Benchmark for schafarzikite-type MgSb2O4

Density: lab: 5.09 g/cm³ | calculated: DFT (r2SCAN) 5.11 g/cm³; r2SCAN+rVV10 5.22 g/cm³; hybrid DFT (HSE06) 5.08 g/cm³